Simulation summary

Within r2SCAN+rVV10, the reaction Al-N + NH3 → Al-NH2 + H-N of one molecule with one Al-N bond in Al₃O₃N with an amorphous structure (one representative site: d(Al–N) = 1.92 Å, attacked Al neighbors 2 O + 2 N, leaving N neighbors 4 Al, ∠Al–N–Al = 100°, 101°, 113° from this bond) (remark: not checked against measurements; a learned potential made the glass; other bonds change too; the search is unsure in glasses with a metal; includes a lasting rearrangement of the glass) is found to have an energy of the molecular precursor state relative to the gas-phase molecule plus the empty glass of 1.48 eV.

The reaction Ge-Se + H2 → Ge-H + H-Se of one molecule with one Ge-Se bond in GeSe with an amorphous structure (one Ge–Se–Ge linkage of 99° picked for low TS energy, reacting bond 2.53 Å, with 2 Se and 1 Ge on the attacked Ge and 2 Ge on the leaving Se) was studied in r2SCAN+rVV10 (remark: not checked against measurements; a learned potential made the glass), where its energy of the molecular precursor state relative to the gas-phase molecule plus the empty glass equals 0.01 eV.

Within rev-vdW-DF2 on r2SCAN+rVV10 geometries, the reaction Si-O + H2S → Si-SH + H-O of one molecule with one Si-O bond in amorphous SiOCN with 11% H (modelled as Si40O40N18C10H14) (at one 1.66 Å bond picked as typical, with the attacked Si bonded to 2 O, 1 N and 1 C, and the leaving O to 2 Si at an angle of 120° to the bond) (remark: not checked against measurements; the glass is a bond-switching model) is found to have an energy of the molecular precursor state relative to the gas-phase molecule plus the empty glass of 0.15 eV.

The reaction Si-O + NH3 → Si-NH2 + H-O of one molecule with one Si-O bond in Hf₂Si₂O₅N₂ with an amorphous structure (at one 1.61 Å bond picked for a low product, with the attacked Si bonded to 3 O and 1 N, and the leaving O to 1 Si and 1 Hf at an angle of 97° to the bond) was studied in rev-vdW-DF2 on r2SCAN+rVV10 geometries (remark: not checked against measurements; a learned potential made the glass; other bonds change too; the search is unsure in glasses with a metal), where its energy of the molecular precursor state relative to the gas-phase molecule plus the empty glass equals -0.08 eV.